First-principles data

compound, space group, case, theory, result
Ca1 Ge2 Si2, P6₃/mmc, -, DFT (PBEsol), bulk modulus 58 GPa
Cd2Zn2SeTe3, P-4m2, -, HSE06 hybrid DFT, computed energy gap 1.6 eV
Ca2YS3, P-3m1, +1.5% uniaxial strain along [0001], mBEEF, mean atomic volume 23 Å3/atom
Au1 Ba2 Cu1, Amm2, -, HSE06 hybrid DFT, computed energy gap 0.0 eV